DFT results

Formula & Space group & Case & Functional & Remark & Result \\
\hline
orthorhombic Ba3 O7 Ti2 & Fmm2, no. 42 & -2.25% axial strain in the [010] direction & PBEsol & - & static k value 38 \\
trigonal As2 Ba1 O8 Zr1 & P3̄, no. 147 & - & HSE06 & - & E_f -2.3 eV atom⁻¹ \\
rhombohedral Ge1 Pt3 Sr2 & R3̄m, no. 166 & - & PBEsol & - & density 11.85 g/cm3; mean distance to the closest neighbouring atom 2.824 Å; cell length a 5.639 Å; c-axis lattice parameter 12.72 Å; mean distance between the platinum site and the 12 closest atoms 2.982 Å \\
trigonal Al1 Ga4 In1 Sb6 & P3m1, no. 156 & -1.5% axial strain in the [112̄0] direction & r2SCAN & without LO-TO splitting & ω_max(Γ) 325 cm^-1 \\